When Al(CH₃)₃* + NiCl₂* -> Al(CH₃)₃Cl* + NiCl* on Al-terminated Ni₂Al₃ (101̄1) is calculated with harmonic transition-state theory on r2SCAN+rVV10//rev-vdW-DF2 (remark: the same calculation in rev-vdW-DF2 missed its lab check on barriers; further bonds break past the saddle), the 200 °C forward rate constant per site at unit coverages, log10(k/s⁻¹) is 3.3, the 300 °C forward rate constant per site at unit coverages, log10(k/s⁻¹) is 4.8, the 400 °C forward rate constant per site at unit coverages, log10(k/s⁻¹) is 5.9 and the log10 of the reverse rate coefficient in s⁻¹ per surface site at 300 °C, for unit coverages of the reacting species is 6.5.
We ran HSE06 ΔSCF on a Si atom (bonded to 4 N at 1.73 to 1.80 Å; 1.7 Å from the defect's centre; 3.8 Å into the amorphous Si3N4 from the interface) at an N dangling bond (backed by two Si) (charge 0; spin moment 1 μB; 4.4 Å into the amorphous Si3N4 from the interface) in a stack of Si₃N₄ capped with SiO₂ (remark: atoms' shifts narrowly missed their lab check; one small model of the interface; the mean of any spin-split line; the frozen core made Si's shifts 12% too large in test molecules) and found that its Si 2p BE shift vs. the same atom without the defect is -0.21 eV.
We ran rev-vdW-DF2 on the band of the rock of CH3 bonded to Si (the 2nd highest in wavenumber of 3 such; 2 modes per cell) at the reacting site before the step O-SiMe3* + Al2Me6 → O-Al2Me5* + SiMe4 (earlier: SiMe3(NMe2) binds at O-H and loses NMe2 as HNMe2) on OH-terminated α-Al₂O₃(0001) with 15.3 bridging OH nm⁻² (1.4 nm² surface cell) (remark: such values missed their lab check in r2SCAN+rVV10) and found that its harmonic band position averaged over modes with intensities as weights is 744 cm-1.
We ran rev-vdW-DF2 on HF adsorbed on an aluminum-terminated RuAl(100) slab precovered with 14.9 fluorine atoms per nm² (supercell area of 1.07 nm²) (remark: this method missed its lab check on clean surfaces; the surface itself rearranges; an adsorbed state may be short-lived) and found that its change in adsorption energy relative to the clean surface (positive = weaker binding) is 0.00 eV.
When the reaction SiCl3* + H* → SiCl2* + HCl(g) (elimination from an adsorbed fragment; the group's Cl leaves with the other site's H, and its Si atom bonds to that site) at neighbouring atoms of two dimers in one row (Ge-SiCl3 and Ge-H) on Ge(001)-(2×1) with all other surface sites capped by H (2.56 nm² supercell) is calculated with transition-state theory on r2SCAN+rVV10 (remark: not checked against measurements), the log k (base 10, s⁻¹), 300 °C is -10.5, the log k (base 10, s⁻¹), 400 °C is -6.9 and the log k (base 10, s⁻¹), 500 °C is -4.2.
When N absorbed interstitially just beneath the NiSi(010) surface with Ni/Si termination (a, b, c labelled so that b < a < c, 1.7 N atoms per square nanometre, most stable site 2.15 to 4.3 Å beneath the surface) is calculated with rev-vdW-DF2 (remark: this method missed its lab check on pure metals; run without spin, though it may be magnetic), the N absorption energy E_abs referenced to gas-phase NH₃ − 3/2 H₂ (negative values are exothermic) is 2.37 eV and the energy with respect to surface-adsorbed N is 2.58 eV.
When the band of the C-C stretch of CH3 bonded to C (one mode per cell) at the reacting site after the step Hf-O-H* + ZnEt2 → Hf-O-ZnEt* + C2H6 (earlier: HfCl4 binds at O-H and loses Cl as HCl, then H2O replaces the grafted group's Cl with OH, releasing HCl (three times)) on low-cristobalite SiO₂(101) (single-silanol coverage: 4.9 nm⁻²) (1.6 nm² surface cell) is calculated with rev-vdW-DF2 (remark: not checked against measurements; the product may have lower forms), the IR intensity per cell with the field normal to the surface is 1.3 km/mol.
When an O atom (neighbours Ga at 1.86 Å (which has 4 O), In at 2.11 Å (5 O), In at 2.11 Å (6 O); 2.78 Å from the defect) at an O vacancy (charge +2; the missing O was bonded to 3 In and 1 Ga; nearest metals In at 2.4 Å, Ga at 2.5 Å, In at 2.5 Å, In at 2.6 Å and Ga at 3.3 Å) in a-InGaO (In:Ga = 2:1) is calculated with HSE06 ΔSCF on r2SCAN geometries (remark: not checked against measurements; a learned potential made the glass; includes a lasting rearrangement of the glass; without the cell's charged background, about 0.2 eV higher per unit of positive charge), the O 1s binding energy relative to the average for oxygen in the defect-free film is 0.49 eV.
When Si on Zr's site next to Y on Zr's site in monoclinic ZrO2 (P21/c) (charge 0, spin 1/2, about C1 symmetry, nucleus: Zr with 7 O at 2.05 to 2.27 Å, 2.27 Å from the atom with the most spin) is calculated with HSE06 (remark: a lower, rearranged state exists; the isotropic part lacks core polarization), the ⁹¹Zr anisotropic hyperfine coupling constant b (A∥ = a + 2b) is 0.43 MHz.
When the reaction Si-C + H2 → Si-H + H-C of one molecule with one Si-C bond in hydrogenated a-SiCN containing 21 atom % H (Si₄₆N₃₂C₂₆H₂₈ supercell) (transition state of attack on Si (linked to 3 N, 1 C) with C leaving (linked to 1 H, 3 Si, at 87°/123°/136° to the bond), for one representative linkage of 1.9 Å) is calculated with r2SCAN+rVV10 (remark: the glass is a bond-switching model; other bonds change too), the q_Bader(attacked Si) is 2.99 e, the q_Bader(leaving C) is -1.80 e, the q_Bader(attacking H of the molecule) is -0.56 e and the net Bader charge on the transferring H is 0.15 e.
We ran r2SCAN on the (213̄1) twin in hcp Ru with Mg atoms at the boundary (boundary loaded with 1.07 solute atoms per nm²) (remark: this method missed its lab check) and found that its E_seg at the most stable site (reference: most stable site in bulk Ru, negative = bound) is -0.85 eV.
We ran r2SCAN+rVV10 on the reaction Al-O + NH3 → Al-NH2 + H-O of one molecule with one Al-O bond in non-crystalline LaAlO₃ (one typical bond, r(Al–O) = 1.76 Å, CN(attacked Al) = 4 O, CN(leaving O) = 2 Al + 1 La, θ at O = 120°, 134° relative to the bond) (remark: a learned potential made the glass; the attacked bond doesn't fully break) and found that its calculated zone-center band gap of the transition-state supercell is 3.92 eV and its calculated cell bandgap at the Γ point after the reaction is 3.89 eV.
When H₂O* → OH* + H* on Rh(211) precovered with 2.8 CH₂CHCH₂/nm² (supercell area of 1.07 nm²) is calculated with rev-vdW-DF2 (remark: this method missed its lab check on clean surfaces' barriers), the energy barrier for the surface reaction from the adsorbed initial state is 0.71 eV, the reverse barrier referenced to the products adsorbed separately is 0.96 eV and the ΔETS relative to the clean surface (gas-phase reference for both) is 0.27 eV.
When the reaction O-Hf(C5H5)(NMe2)2* + H2O → O-Hf(C5H5)(NMe2)(OH)* + HNMe2 (co-reactant's ligand exchange; following O-H* + HfCp(NMe2)3 → O-Hf(C5H5)(NMe2)2* + HNMe2; the grafted Hf is bonded to two O and one OH of the surface) on hydroxylated monoclinic HfO₂(001) with 7.6×10¹⁴ cm⁻² bridging OH groups (1.06 nm² supercell) is calculated with r2SCAN+rVV10 (remark: this method missed its lab check on barriers; a higher saddle may lie on the way; the barrier may be largely the molecule's release from another site; the path ends above the lowest product, and the step's own rise may be far lower), the Ea,overall incl. desorption (largest energy increase from any state to a later one) is 0.86 eV.
We ran r2SCAN on Pᵢ diffusion in AlCTi₂ (P6₃/mmc) (at the highest saddle for in-plane diffusion in (001), P coordinated by 3 Al and 2 Ti, host Al displaced off lattice sites) and found that its d_min(P-Al) is 2.30 angstrom, its d_min(P-Ti) is 2.54 angstrom, its d(P–V_Al) with the vacancy at the nearest ideal Al site is 0.62 angstrom and its phosphorus hopping distance is 3.06 angstrom.
When a Ga atom (bonded to 4 O; 2.67 Å from the defect) at interstitial H (charge +1; as a hydroxyl; nearest metals Ga at 2.4 Å, Ga at 2.7 Å, In at 2.8 Å, In at 2.8 Å and In at 2.8 Å) in a-InGaO (In:Ga = 1:1) is calculated with HSE06 on r2SCAN geometries (remark: such values missed their lab check; a learned potential made the glass), the ⁷¹Ga C_Q is 22.8 MHz.